Mo(110)-(2×1) with 0.5 ML of O in threefold hollow sites, surface Mo atom (bonded to O and 10 Mo, and to 2 N of the adsorbate; 1.1 Å below the adsorbate-free surface's top heavy atom) beside intact adsorbed benzotriazole, coverage 0.89 per nm²; PBEsol ΔSCF on r2SCAN+rVV10 geometries (remark: its lab check passed, but had no case like this); core-level Mo 3d5/2 binding energy (from the Fermi level, calibrated to one measured line): 228.16 eV; core-level Mo 3d5/2 binding-energy shift (relative to the substrate's own line): 0.26 eV
hydroxylated α-cristobalite SiO₂(101) (single silanols, 4.9 OH/nm²), C atom (in a molecule with no bond to the surface; bonded to 2 C and S) of intact adsorbed PhSH, coverage 0.61 per nm²; r2SCAN+rVV10; bond length C-C: 1.40 Å; bond length C-S: 1.76 Å; height above the adsorbate-free surface's top heavy atom: 2.1 Å